r2SCAN gives a single O atom inserted into amorphous Ru<sub>70</sub>Ta<sub>30</sub> (in one cell, at the highest saddle of the easiest endless path, with nearby atoms Ru 1.99, Ru 2.03, Ru 2.04, Ta 2.16, Ta 2.65 Å away) (remark: a learned potential made the glass) an imaginary vibrational frequency of O in the fixed host (lowest of three modes) of 113 cm⁻¹, a partial-Hessian vibrational frequency (only the O atom displaced, middle of three modes) of 491 cm⁻¹ and an O vibrational frequency (frozen host, highest of three modes) of 591 cm⁻¹.